Co2FeF6 (P4_2/mnm) was studied in r2SCAN+U shifted to the HSE06 gap, where its refractive index at 589 nm (across c) equals 1.55 and its refractive index at 589 nm (along c) equals 1.57.
Na2ScGaBr6 (R3) was studied in r2SCAN+rVV10 shifted to the HSE06 gap, where its refractive index at 589 nm (across c) equals 2.02 and its refractive index at 589 nm (along c) equals 2.03.
Within r2SCAN shifted to the HSE06 gap, NaS3 (P21/c) is found to have a refractive index at 589 nm (at 30° from c) of 2.32, a refractive index at 589 nm (along b) of 3.64 and a refractive index at 589 nm (at 41° from a) of 3.20.
Within r2SCAN+rVV10 shifted to the HSE06 gap, Sr3Ca3SnS8 (R-3m) is found to have a refractive index at 589 nm (across c) of 2.32 and a refractive index at 589 nm (along c) of 2.31.
Within r2SCAN+rVV10 shifted to the HSE06 gap, La5PdSe8 (I-4) is found to have a refractive index at 589 nm (across c) of 3.07 and a refractive index at 589 nm (along c) of 2.99.
PbSnTe2 (R3m) was studied in r2SCAN+rVV10 shifted to the HSE06 gap, where its refractive index at 589 nm (across c) equals 5.39 and its refractive index at 589 nm (along c) equals 5.25.
CaHgGa2Br8 (R-3) was studied in r2SCAN+rVV10 shifted to the HSE06 gap, where its refractive index at 589 nm (across c) equals 1.97 and its refractive index at 589 nm (along c) equals 2.00.
Al2CO (P-4m2) was studied in r2SCAN shifted to the HSE06 gap, where its refractive index at 589 nm (across c) equals 2.19 and its refractive index at 589 nm (along c) equals 2.45. When Al2CO (hexagonal, P63mc) is measured, the refractive index is 2.11 (at 589 nm, in the basal plane) and the refractive index is 2.16 (at 589 nm, along c).
TlIn2TiI6 (P1) was studied in r2SCAN+U+rVV10 shifted to the HSE06 gap, where its refractive index at 589 nm (at 54° from c) equals 2.53, its refractive index at 589 nm (at 23° from b) equals 2.60 and its refractive index at 589 nm (at 43° from a) equals 2.73.
Ti2CoIrAs2 (Pm) was studied in r2SCAN shifted to the HSE06 gap, where its refractive index at 589 nm (at 3° from c) equals 5.07, its refractive index at 589 nm (along b) equals 5.08 and its refractive index at 589 nm (nearly perpendicular to the bc plane) equals 5.09.
Tl2NdBiS4 (P2/m) was studied in r2SCAN+rVV10 shifted to the HSE06 gap, where its refractive index at 589 nm (at 13° from a) equals 3.49, its refractive index at 589 nm (along b) equals 3.63 and its refractive index at 589 nm (at 31° from c) equals 3.65.
Within r2SCAN shifted to the HSE06 gap, BiMgVO5 (P21/c) is found to have a refractive index at 589 nm (nearly perpendicular to the bc plane) of 2.09, a refractive index at 589 nm (at 5° from c) of 2.15 and a refractive index at 589 nm (along b) of 2.19.
Within r2SCAN+rVV10 shifted to the HSE06 gap, C30H22N6 (P-1) is found to have a refractive index at 589 nm (at 14° from a) of 1.64, a refractive index at 589 nm (nearly perpendicular to the ac plane) of 1.94 and a refractive index at 589 nm (at 27° from c) of 2.04.
Within r2SCAN shifted to the HSE06 gap, Bi7ScTi6O24 (P1) is found to have a refractive index at 589 nm (at 9° from b) of 2.40, a refractive index at 589 nm (nearly perpendicular to the ab plane) of 2.43 and a refractive index at 589 nm (at 5° from a) of 2.46.
CaAl2O(BO3)2 (R-3c) was studied in r2SCAN shifted to the HSE06 gap, where its refractive index at 589 nm (across c) equals 1.56 and its refractive index at 589 nm (along c) equals 1.51.
Within r2SCAN+rVV10 shifted to the HSE06 gap, C14H10N2Se (C2/c) is found to have a refractive index at 589 nm (at 15° from c) of 1.65, a refractive index at 589 nm (along b) of 2.11 and a refractive index at 589 nm (at 28° from a) of 2.43.
MgNi2O4 (Cm) was studied in r2SCAN+U shifted to the HSE06 gap, where its refractive index at 589 nm (at 8° from c) equals 2.92, its refractive index at 589 nm (along b) equals 3.02 and its refractive index at 589 nm (nearly perpendicular to the bc plane) equals 3.42.
C19H15NO2S (P-1) was studied in r2SCAN+rVV10 shifted to the HSE06 gap, where its refractive index at 589 nm (at 32° from a) equals 1.73, its refractive index at 589 nm (at 16° from b) equals 1.95 and its refractive index at 589 nm (at 37° from c) equals 2.22.
SrCa2CuF8 (P-1) was studied in r2SCAN shifted to the HSE06 gap, where its refractive index at 589 nm (at 42° from b) equals 1.43, its refractive index at 589 nm (at 36° from c) equals 1.46 and its refractive index at 589 nm (at 48° from a) equals 1.47.
NaBaBi (P-62m) was studied in r2SCAN shifted to the HSE06 gap with spin–orbit coupling, where its refractive index at 589 nm (across c) equals 3.95 and its refractive index at 589 nm (along c) equals 3.62.
body-centered tetragonal ZnO was studied in r2SCAN shifted to the HSE06 gap, where its refractive index at 589 nm (across c) equals 1.98 and its refractive index at 589 nm (along c) equals 2.04. Measurements on ZnO (wurtzite, P63mc) find a refractive index of 2.01 (single crystal, at 600 nm, along c). Measurements on ZnO (zincite, P63mc) find a refractive index of 2.013 (single crystal, at 589 nm, in the basal plane, natural mineral, often Mn-bearing).
Ni7UO2(BO4)2(BO3)2 (Pnnm) was studied in r2SCAN+U shifted to the HSE06 gap, where its refractive index at 589 nm (along a) equals 2.10, its refractive index at 589 nm (along b) equals 2.11 and its refractive index at 589 nm (along c) equals 2.15.
Nb2SeSBr2 (Imm2) was studied in r2SCAN shifted to the HSE06 gap, where its refractive index at 589 nm (along a) equals 2.48, its refractive index at 589 nm (along b) equals 1.31 and its refractive index at 589 nm (along c) equals 2.58.
K2PaMoO6 (I4/mmm) was studied in r2SCAN shifted to the HSE06 gap, where its refractive index at 589 nm (across c) equals 2.41 and its refractive index at 589 nm (along c) equals 2.24.
Within r2SCAN shifted to the HSE06 gap, RaSc2F8 (C2/m) is found to have a refractive index at 589 nm (at 32° from c) of 1.60, a refractive index at 589 nm (at 25° from a) of 1.61 and a refractive index at 589 nm (along b) of 1.62.
Pr2SiO4(CN2) (P-1) was studied in r2SCAN shifted to the HSE06 gap, where its refractive index at 589 nm (at 38° from c) equals 1.84, its refractive index at 589 nm (at 48° from a) equals 1.86 and its refractive index at 589 nm (at 41° from b) equals 2.15.
BaLaBS4 (P21/m) was studied in r2SCAN shifted to the HSE06 gap, where its refractive index at 589 nm (at 54° from c) equals 2.44, its refractive index at 589 nm (along b) equals 2.45 and its refractive index at 589 nm (at 35° from a) equals 2.50.
Within r2SCAN shifted to the HSE06 gap, Sr2LaCu3O6 (P4/mmm) is found to have a refractive index at 589 nm (across c) of 2.46 and a refractive index at 589 nm (along c) of 2.07.
K4NaCuAs2 (P6_3/mmc) was studied in r2SCAN+rVV10 shifted to the HSE06 gap, where its refractive index at 589 nm (across c) equals 2.70 and its refractive index at 589 nm (along c) equals 4.68.
Within r2SCAN shifted to the HSE06 gap, Ti2PdPtGe2 (Pm) is found to have a refractive index at 589 nm (at 3° from a) of 6.45, a refractive index at 589 nm (along b) of 6.46 and a refractive index at 589 nm (nearly perpendicular to the ab plane) of 6.49.
Ca4PSe2Br (P2/m) was studied in r2SCAN+rVV10 shifted to the HSE06 gap, where its refractive index at 589 nm (along b) equals 2.49, its refractive index at 589 nm (at 38° from c) equals 2.52 and its refractive index at 589 nm (at 19° from a) equals 2.58.
Within r2SCAN+rVV10 shifted to the HSE06 gap, RbAgMgSe2 (Cmme) is found to have a refractive index at 589 nm (along a) of 2.31, a refractive index at 589 nm (along b) of 2.30 and a refractive index at 589 nm (along c) of 2.33.